First-principles data

crystal; symmetry; system; functional; remark; result
YSc₃In₂N₆; P2/m, No. 10; neutral Sc vacancy defect (v_Sc) (site 1 of 2), 24-atom supercell; DFT-PBEsol; doubtful; "total magnetization of the cell 0.154 μB; largest atomic spin magnetic moment 0.088 μB"
Na2LaTlI6; R3; neutral I vacancy (site 2 of 2), 30-atom cell; DFT (LDA); -; "total magnetization of the cell 1 μB; largest atomic spin magnetic moment 0.194 μB"
GdBi₂O₄Cl; P4/mmm, No. 123; S incorporated on the O sublattice (S_O), 1 out of 16; TM; -; "total magnetization of the cell 28 μB; largest atomic spin magnetic moment 6.746 μB"
Zr₂Ti₂VN₅; R3m, No. 160; S incorporated on the N sublattice (S_N) (next to 3 V and 3 Zr), 1 out of 20; DFT-HSE06; doubtful: the cells may be in different spin or electronic states, so their differences needn't come from the stated change; "total magnetization of the cell 0.980 μB; largest atomic spin magnetic moment 1.951 μB"
Ti₂TaCo₃; P4/mmm, No. 123; Hf incorporated on the Ti sublattice (Hf_Ti), 1 out of 8; AM05; doubtful; "total magnetization of the cell 0.006 μB; largest atomic spin magnetic moment 0.002 μB"
B₃P₂As; P3m1, No. 156; neutral As vacancy defect (v_As), 24-atom supercell; N12; doubtful: the cell, or its vacuum, may be too small for this result; "total magnetization of the cell 0.999 μB; largest atomic spin magnetic moment 0.305 μB"
chalcopyrite-type zinc tin antimonide; -; Pb incorporated on the Zn sublattice (Pb_Zn), 1 out of 10; TPSSh; doubtful; total magnetization of the cell 0.000 μB
LuCuO₂; P6₃/mmc, No. 194; neutral Cu-on-Lu antisite defect (Cu_Lu), 32-atom supercell; DFT-PBEsol; -; "total magnetization of the cell 2 μB; largest atomic spin magnetic moment 0.708 μB"